DFT results

Crystal  System  Method  Remark  Shortest edge of the pseudocubic cell [Å]  Middle edge of the pseudocubic cell [Å]  Longest edge of the pseudocubic cell [Å]
antipolar orthorhombic (Pbca) HfO₂ doped with 6.25 cat.% La, charge-compensated by oxygen vacancies on 1.56% of the O sites  epitaxially strained to the (001) plane of the polar phase at -1% biaxial strain, in its own lowest-energy orientation, single Hf₃₀La₂O₆₃ SQS  r²SCAN+rVV10  not checked against measurements  4.993  5.116  5.211
monoclinic Hf₀.₅Zr₀.₅O₂, space group P21/c, with Ge on 6.25% and Ce on 6.25% of cation sites  stress-free, Hf₁₄Zr₁₄Ge₂Ce₂O₆₄ SQS supercell, one configuration  DFT (LDA)  not checked against measurements  5.083  5.117  5.301
tetragonal ZrO₂:Sc,Mo (P42/nmc, 12.5% Sc and 6.25% Mo relative to all cations)  stress-free, Zr₂₆Sc₄Mo₂O₆₄ SQS supercell, one configuration  DFT-r2SCAN  not checked against measurements  5.082  5.098  5.212